Na5Mn4O10 (space group P1) by r2SCAN+U => ΔH_f -1.90 eV/atom
Eu2RhSi (space group Amm2) by DFT-PBE => ΔH_f -0.63 eV/atom
Pt3Al2 (space group Pnma) by DFT-PBE => ΔH_f -0.92 eV/atom
Cs2SiF6 (space group Fm-3m) by DFT-r2SCAN => ΔH_f -3.43 eV/atom [experiment: formation enthalpy -2801 kJ/mol (298 K)]
As4Se3 (space group Pnma) by r2SCAN+D4 => ΔH_f -0.07 eV/atom
KAgO2 (space group C2/m) by r2SCAN+rVV10 => ΔH_f -0.81 eV/atom
NaNiTiCl7 (space group P-1) by DFT-PBE => ΔH_f -1.32 eV/atom
TiV2S4 (space group C2/m) by DFT-r2SCAN => ΔH_f -1.40 eV/atom
Ag4TeS (space group P2_1) by r2SCAN+rVV10 => ΔH_f -0.07 eV/atom
LaSI (space group R-3m) by DFT-r2SCAN => ΔH_f -2.23 eV/atom
Zr6Ta3Mo2C9 (space group I4/mmm) by DFT-r2SCAN => ΔH_f -0.81 eV/atom
Tl3Mo2Cl9 (space group R3m) by r2SCAN+U => ΔH_f -1.27 eV/atom
BaZnF4 (space group I4_1/a) by DFT-r2SCAN => ΔH_f -3.36 eV/atom
SrBeP4O12 (space group C2) by DFT-HSE06 => ΔH_f -2.49 eV/atom
BaMgF4 (space group Cmc21) by PBE0 => ΔH_f -3.88 eV/atom
Ca4BiBr5 (space group Cmmm) by r2SCAN+rVV10 => ΔH_f -1.96 eV/atom